The (012) surface of orthorhombic K<sub>5</sub>Te (Pmmn, orthorhombic) was studied in r²SCAN, where its surface formation energy equals 0.12 J m⁻².